Computed values

Within transition-state theory on r2SCAN+rVV10 with PBEsol's prefactor, a single Os adatom on Rh(110) (remark: this method missed its lab check on barriers; functionals disagree on its spin; the slab's magnetism may be an artefact) is found to have a k_hop,2 per path, second-easiest direction (T = 25 °C) of 1.7e-21 s⁻¹, a k_hop,2 per path, second-easiest direction (T = 100 °C) of 7e-15 s⁻¹, a k_hop,2 per path, second-easiest direction (T = 250 °C) of 2.5e-07 s⁻¹ and a k_hop,2 per path, second-easiest direction (T = 400 °C) of 0.0038 s⁻¹.

Within DFT (r2SCAN), the N_O-N_O complex in rhombohedral LaAlO3 (R-3c, rhombohedral) (charge +1, C1 symmetry, local vibrational mode: the only one found about its light atoms, mainly a stretch of N-N) (remark: its lab check passed, but had no case like this) is found to have a change in harmonic vibrational wavenumber upon ¹⁵N labeling of both ¹⁴N atoms in the defect of -33.8 cm⁻¹.

Within HSE06 on r2SCAN geometries, a Zn atom (bonded to 4 O at 1.91 to 2.01 Å) in amorphous Ga-Zn oxide (Ga:Zn = 1:1) (defect-free, quenched sample 3) (remark: such values missed their lab check; a learned potential made the glass) is found to have a ⁶⁷Zn quadrupolar coupling constant C_Q of -13.1 MHz.

Within RPBE//r2SCAN+rVV10, the etch step Br2(g) → Br (on a further Si and a further Si) + Br (on a further Si), with the surface's Si-Si parted (the first reaction of Br2 near the Si-Si back bond of (*Si)2SiBr2; once the site has reacted with 1 HBr) on silicon (100) surface in the 2×1 reconstruction with one hydrogen atom at each end of every dimer (simulation box with 1.18 nm² in-plane area) (remark: not checked against measurements) is found to have an E_ads = E(surface + reactant) − E(surface) − E(reactant) of 0.12 eV and a relative energy of the product (separated reactants = 0) of 0.60 eV.

Within harmonic transition-state theory on r2SCAN+rVV10//rev-vdW-DF2, the reaction SiBrI2* → SiBrI* + I* on Si-terminated ZrSi2(021) (axes c < a < b) (remark: the same calculation in rev-vdW-DF2 missed its lab check on barriers; no saddle, as the path falls straight to the products) is found to have a log10 k_f(200 °C) in s⁻¹ of 12.3, a log10 k_f(300 °C) in s⁻¹ of 12.3, a log10 k_f(400 °C) in s⁻¹ of 12.3 and a common logarithm of the rate constant of the back reaction in s⁻¹ per site, at 300 °C and unit coverages of 2.9.

An F atom (bonded to Cl; accepting an H bond from O) of intact adsorbed ClF3 on hydroxylated wurtzite ZnO(0001) with a bridging OH density of 5.6 × 10¹⁴ cm⁻² (adsorption density 0.92 nm⁻²) was studied in r2SCAN+rVV10 (remark: the slab has an unscreened polarization field; partly dissociated, with a bond stretched by over 18%; at best metastable, as a reacted form is lower; a bond of the surface opens), where its F–Cl bond length equals 1.88 angstrom, its hydrogen-bond distance to the H of the donor O–H group equals 1.80 angstrom and its perpendicular height above the outermost heavy atom of the adsorbate-free substrate equals 2.4 angstrom.

Within DFT (r2SCAN), an O atom (bonded to 2 In and 1 Ga; 2.62 Å from the defect) at interstitial H (charge -1; as H on metal; nearest metals In at 1.9 Å, In at 1.9 Å, Zn at 2.3 Å, In at 2.7 Å and Ga at 3.3 Å) in amorphous In-Ga-Zn oxide (In:Ga:Zn = 3:2:1) (remark: not checked against measurements; a learned potential made the glass; usually not the lowest form at this charge; without the cell's charged background, about 0.2 eV higher per unit of positive charge; with the core hole its sign may differ) is found to have an initial-state oxygen 1s core-electron binding energy minus its mean value in the film without defects of -0.28 eV and an initial-state O 1s core-level binding energy shift relative to the same atom in the defect-free structure of -0.15 eV.

a regular N atom near the interface of nitrided SiO2 on the polar faces of 4H-SiC (1.0 Å into the 4H-SiC from interface 2, the C face, (000-1), of 4H-SiC against nitrided SiO2, total charge +1, reaction: H in a bond of the channel → H on the interface's N) was studied in r2SCAN + harmonic transition-state theory (remark: one path at one site in one model; only H's modes are counted; no tunnelling; not checked against measurements), where its k_r,H/k_r,D at 125 °C equals 4.5 and its k_r,H/k_r,D at 400 °C equals 2.5.

The recoil ejection of O from the surface of reconstructed, unterminated monoclinic HfO2 (001) (individual trajectory of oxygen recoiling perpendicularly outward from 1.59 Å below the slab's highest atom, initial kinetic energy 12.32 eV, 3 O–Hf bonds to the surface, 0 K, 1.06 nm² cell) was studied in r2SCAN molecular dynamics, where its ΔPE at 42.37 fs equals 9.36 eV, its ΔPE at 53.25 fs equals 9.91 eV, its ΔPE at 67.79 fs equals 10.37 eV and its ΔPE at 83.99 fs equals 10.53 eV.

Titanium atoms randomly occupying aluminum lattice sites in Al3Ti (I4/mmm, tetragonal) (Strukturbericht D0_22, 3.1 per 100 sites (4% on the Al sublattice), moments initially parallel, without thermal motion of the atoms, direction average) was studied in PBEsol + Kubo-Greenwood (remark: relaxed without spin), where its residual electrical resistivity of the up-spin subband alone (initial moments taken as spin up) equals 150 μΩ-cm and its residual resistivity ρ_↓ of the spin channel antiparallel to the initial magnetic moments equals 150 μΩ-cm.

NiCl2 adsorbed on Si-terminated NiSi2(111) precovered with 8.7 Cl per nm² (1.15 nm² cell) was studied in r2SCAN+rVV10//rev-vdW-DF2 (remark: the same calculation in rev-vdW-DF2 missed its lab check on clean surfaces; the surface itself rearranges; it may split as it lands), where its change in adsorption energy relative to the clean surface (positive = weaker binding) equals 2.38 eV.

A Ga atom (bonded to 5 O; 3.56 Å from the defect) at an O vacancy holding two H (charge 0; as two H on metals; the missing O was bonded to 3 Ga; nearest metals Ga at 1.9 Å, Ga at 1.9 Å, Ga at 2.1 Å, Ga at 3.1 Å and Ga at 3.6 Å) in amorphous In-Ga oxide (In:Ga = 1:5) was studied in HSE06 on r2SCAN geometries (remark: such values missed their lab check; a learned potential made the glass), where its C_Q(⁷¹Ga) equals 23.5 MHz.

The recoil ejection of F from the surface of fluorinated rutile SnO2(110), with 4.7 terminal F and 4.7 bridging F per nm² (kick along the outward normal to the F atom, which has 1 F-Sn bond to the surface and is outermost, 1.29 nm² cell at 0 K, one trajectory after a recoil of 4.687 eV) was studied in r2SCAN molecular dynamics, where its outward z-displacement of F at time 8.31 fs equals 0.53 angstrom, its outward z-displacement of F at time 19.38 fs equals 1.06 angstrom, its outward z-displacement of F at time 35.59 fs equals 1.57 angstrom and its outward z-displacement of F at time 56.59 fs equals 2.04 angstrom.

An isolated 1.48 nm thick (0001) slab of VSi2 (P6222, hexagonal) (7-monolayer film, J ∥ [11-20], 300 K) was studied in DFT (r2SCAN) (remark: not checked against measurements; magnetic here, unlike the bulk, perhaps spuriously), where its ballistic Landauer conductance per width equals 5.14 G₀/nm, its ballistic electrical conductance divided by cross-section area equals 0.270 ×10¹⁵ S/m², its ballistic conductance per unit area relative to bulk equals 0.661, its (σ/τ)/(σ/τ)_bulk at equal constant τ equals 0.756 and its majority-spin fraction of the ballistic conductance equals 46 %.

The band of the antisymmetric C-H stretch of CH3 bonded to N (mixed with the antisymmetric C-H stretch of CH3 bonded to C; the higher in wavenumber of 2 such; 2 modes per cell) at the reacting site after the step N-H* + Mo(NtBu)2(NMe2)2 → N-Mo(NtBu)2(NMe2)* + HNMe2 on β-Si3N4(0001) with 6.0 NH2/nm² and 6.0 NH/nm² (computational cell 1.5 nm² in area) was studied in DFT-PBEsol (remark: the product may have lower forms), where its ⟨d⟩ of the stretching bonds equals 1.103 angstrom.

The band of the rock of CH3 bonded to Mo and Si (the lower in wavenumber of 2 such; 3 modes per cell) at the reacting site before the step F* + SiMe3* → SiMe3F (earlier: SiMe3F dissociates at its bond to F) on clean Mo(110) (computational cell 1.1 nm² in area) was studied in r2SCAN+rVV10 (remark: such values missed their lab check in r2SCAN+rVV10), where its intensity-weighted mean harmonic frequency equals 743 cm⁻¹ and its harmonic frequency with H replaced by D equals 564 cm⁻¹.

a bilayer of H-MoSeTe (Te-Mo-Se from the bottom) on H-MoSeTe (Se-Mo-Te from the bottom) in AbA BaB stacking (stacking listed bottom to top, anions in uppercase) was studied in HSE06 on r2SCAN+rVV10 geometries (remark: not checked against measurements), where its calculated bandgap equals 1.6 eV.

An O atom (bonded to 2 In and 1 Ga; 3.93 Å from the defect) at interstitial H (charge +1; as a hydroxyl; nearest metals In at 2.4 Å, In at 2.4 Å, In at 3.0 Å, Ga at 3.1 Å and Ga at 3.1 Å) in non-crystalline In-Ga oxide of metal composition In:Ga = 2:1 was studied in HSE06 on r2SCAN geometries (remark: such values missed their lab check; a learned potential made the glass), where its ¹⁷O quadrupole coupling constant (C_Q) equals 3.37 MHz.

The band of the O-H stretch of weakly hydrogen-bonded OH bonded to Ga (one mode per cell) at the reacting site before the step O-H* + O-ZnEt* → (O)2Zn* + C2H6 (earlier: ZnEt2 binds at O-H and loses Et as C2H6) on amorphous InGaZnO4 with 6.9 OH per nm² (1.2 nm² cell) was studied in r2SCAN+rVV10 (remark: such values missed their lab check in r2SCAN+rVV10; one small patch, and a learned potential made the glass), where its harmonic normal-mode frequency equals 3691 cm⁻¹ and its harmonic frequency with H replaced by D equals 2687 cm⁻¹.

Within hybrid DFT (HSE06), a Ga atom (bonded to 1 F at 1.77 Å and 3 N at 1.93 to 1.96 Å; bonded to the added F; 0.8 Å into the GaN from the interface at the Ga face (0001) of GaN) at an O vacancy with added 2 F (charge 0; 0.9 Å into the amorphous SiO2 from the interface at the Ga face (0001) of GaN) in a stack of SiO2/GaN (polar faces) (remark: one small model of the interface) is found to have a ground-state intrinsic atomic orbital charge q_IAO of Ga of 1.00 e.

Within hybrid DFT (HSE06), vanadium replacing Hf in zircon-type HfSiO4 (charge -2, spin 3/2, about C2v symmetry, nucleus: O with 1 Si at 1.60 Å, 1 V at 2.12 Å and 1 Hf at 2.16 Å, 2.12 Å from the atom with the most spin, mean of 2 alike) is found to have a ¹⁷O principal hyperfine coupling constant (smallest in magnitude) of 3.92 MHz, an oxygen-17 hyperfine interaction tensor eigenvalue with the middle absolute value of 4.04 MHz, a ¹⁷O A-tensor eigenvalue of largest magnitude of 4.51 MHz and a core-polarisation term of the isotropic ¹⁷O HFCC of 0.01 MHz.

An O atom (neighbours Ga at 1.83 Å (which has 4 O), Ga at 1.87 Å (5 O), In at 2.06 Å (6 O)) in amorphous In-Ga-Zn oxide (In:Ga:Zn = 2:3:1) (defect-free, quenched sample 3, 1 eV broadening, energy scale calibrated to ZnO's measured peak) was studied in r2SCAN with half a core hole (remark: such values missed their lab check; a learned potential made the glass), where its photon energy at which the O K-edge absorption cross section first reaches 0.25 Mb equals 532.71 eV, its O K-edge absorption centroid position in the 528–548 eV window equals 539.36 eV, its position of the 1st of 4 absorption peaks at the O K edge equals 534.9 eV, its O K-edge photoabsorption peak location (no. 2 of 4) equals 538.5 eV, its O K-edge XANES peak position (peak 3 of 4) equals 541.0 eV and its oxygen K-edge absorption peak energy (4th of 4 peaks) equals 545.4 eV.

Ge on Zr's site next to Ge on Zr's site in monoclinic ZrO2 (P21/c) (charge +1, spin 1/2, about Ci symmetry, nucleus: Zr with 7 O at 2.01 to 2.31 Å, 2.26 Å from the atom with the most spin, mean of 2 alike) was studied in r2SCAN on HSE06 geometries (remark: the isotropic part is numerically unsure by about 3 MHz; the isotropic part lacks core polarization; in a test radical the isotropic part was over 25% off the all-electron value), where its ⁹¹Zr isotropic hyperfine coupling constant equals 2.71 MHz.

InAs (F-43m, cubic) (under uniaxial compression along [110], all other stress components relaxed) was studied in DFT (r2SCAN), where its transverse strain perpendicular to the loading direction and to [001] at 0.8% compressive strain equals 0.0 %, its transverse strain perpendicular to the loading direction and to [001] at 2% compressive strain equals 0.0 %, its transverse strain perpendicular to the loading direction and to [001] at 4% compressive strain equals 0.1 %, its transverse strain perpendicular to the loading direction and to [001] at 6% compressive strain equals 0.1 %, its transverse strain perpendicular to the loading direction and to [001] at 8% compressive strain equals 0.2 % and its transverse strain perpendicular to the loading direction and to [001] at 10% compressive strain equals 0.3 %.